r2SCAN+rVV10 run on polar Pca2₁ phase of Hf₀.₅Zr₀.₅O₂ with 12.5 cat.% Ce, in-plane lattice fixed to the polar phase's (001) plane at -2% biaxial strain, most stable orientation of this phase, one Hf₁₄Zr₁₄Ce₄O₆₄ special quasirandom structure finished: effective coordination of Ce atoms = 6.7, d_mean(Ce), bond length = 2.266 Å, effective coordination of Hf atoms = 6.7, d_mean(Hf), bond length = 2.134 Å, effective coordination of Zr atoms = 6.7, d_mean(Zr), bond length = 2.145 Å